AlCl3 on a-SiO2 with 4.1 F per nm², molecularly adsorbed at 0.69 per nm² | r2SCAN+rVV10 (remark: one small patch, and a learned potential made the glass; the surface is metastable, as it has a lower form) | shortest interfacial Al-O bond, adsorbate Al to substrate O: 1.97 Å | largest-magnitude change in Al-Cl bond length on adsorption (signed): 0.036 Å